Q: What does harmonic transition-state theory on r2SCAN+rVV10//rev-vdW-DF2 give for the reaction CH2CHC* + O* → CHCHC* + OH* on Co(0001) (remark: the same calculation in rev-vdW-DF2 missed its lab check on barriers; its magnetic state may differ from rev-vdW-DF2's)?
A: The log10 of the forward rate coefficient in s⁻¹ per surface site at 200 °C, for unit coverages of the reactants is 1.4, the log10 of the forward rate coefficient in s⁻¹ per surface site at 300 °C, for unit coverages of the reactants is 3.5, the log10 of the forward rate coefficient in s⁻¹ per surface site at 400 °C, for unit coverages of the reactants is 4.9 and the log10 of the backward rate constant in site⁻¹ s⁻¹ at 300 °C and unit coverages is 4.9.